Calculated properties

According to transition-state theory on optB88-vdW//r2SCAN+rVV10, the reaction O-H* + Ru(dmbd)(CO)3 → O-Ru(CO)3(dmbd·H)* (Ru(dmbd)(CO)3 = tricarbonyl(2,3-dimethylbutadiene)ruthenium) on methylated a-SiO2 representing SiOCH, with surface densities of 2.8 nm⁻² for Si-CH3 and 1.4 nm⁻² for OH (supercell area 1.45 nm², p_gas = 10 Pa) (remark: r2SCAN+rVV10 missed its lab check on sticking probabilities; a lower path may exist; one patch of a glass that a learned potential made; the product can fall back, so it assumes a further step that takes 1 s; the slab may have a lower form) has a log10(net TOF / s⁻¹) at 150 °C, without competing reactions of -6.3, a log10(net TOF / s⁻¹) at 250 °C, without competing reactions of -7.4, a log10(net TOF / s⁻¹) at 350 °C, without competing reactions of -8.6 and a log10(net TOF / s⁻¹) at 450 °C, without competing reactions of -9.5.